Calculated properties

## ZnAlBS4 (I-4)
r2SCAN+rVV10 results
ρ: 2.97 g cm⁻³
E_hull (compound itself excluded from the hull): 23 meV/atom
crystal binding energy relative to isolated atoms: 4.33 eV atom⁻¹

## SrZnSi (P63/mmc)
DFT (r2SCAN) results
enthalpy of formation: -0.52 eV atom⁻¹